Calculated properties

HSE06 on r²SCAN+rVV10 geometries predicts that a free-standing (110) film of 8 cation layers cut from polar orthorhombic (Pca21) ZrO2 (polar axis c, with 1 × (3 O replaced by 2 N) on each face per 37 Å² cell) (remark: not checked against measurements; the k-mesh can miss a band edge) has a depth of the bulk conduction band minimum below the mean vacuum level of the two faces of 0.66 eV.